Simulation summary

We ran PBEsol on r²SCAN geometries on an W atom dissolved interstitially in amorphous W50Si20N30 (relaxed from the largest voids, mean over sites) (remark: not checked against measurements; a learned potential made the glass; an estimate, as the glass settled further at some sites) and found that its solution energy (against bulk W) is 0.40 eV.
When the aqueous cleavage of the Sn-O bond of Sn(OH)3-OSn(OH)3 (a cluster model of SnO2) by acid hydrolysis with H3O⁺ (3 further explicit waters, etchant at 1 mol/L, hydrolysis) is calculated with ωB97M-V/SMD//B3LYP-D4 (remark: this method missed its lab check; the change with temperature is unreliable; the metal has fewer neighbors than in many solids, so may react far more easily than its film; the metal may hold too few waters; ωB97M-V's barriers on metals are below measured ones; forms with a further bridge, which can be much lower, were left out), the Gibbs energy barrier at 80 °C (largest rise from the reactants or any minimum reached first) is 50.1 kJ/mol, the log10 of the Eyring rate per bond in s⁻¹ (80 °C, 1 mol/L of etchant) is 5.5, the Gibbs energy barrier at 160 °C (largest rise from the reactants or any minimum reached first) is 52.1 kJ/mol and the log10 of the Eyring rate per bond in s⁻¹ (160 °C, 1 mol/L of etchant) is 6.7.